- CdHg2Zn2S5 (R3m), at 2 GPa: GGA-PBEsol average volume per atom 22.0 Å3/atom
- tetragonal strontium nickel manganese germanide (SrNiMnGe₂) (I4̄m2), (110)-plane biaxial strain: -0.5%: MACE-MPA-0 (machine-learned potential) average volume per atom 18.6 Å3/atom
- rhombohedral cadmium lead telluride (Cd₄PbTe₅) (R3̄m), under 1.5 GPa pressure: r²SCAN average volume per atom 28.5 Å3/atom
- GaAs5Se6Te3 (P3m1), +3% biaxial strain in the (0001) plane: r2SCAN+D3(BJ) average volume per atom 24.8 Å3/atom